Simulation summary

RPBE gives Mo replacing Si at the (113) twin boundary of C54-type TiSi₂ (solute coverage 1.4 nm⁻², axes a < b < c) (remark: not checked against measurements) a ΔE_seg, most stable site, referenced to the like site in bulk TiSi₂ (negative for binding) of -1.76 eV.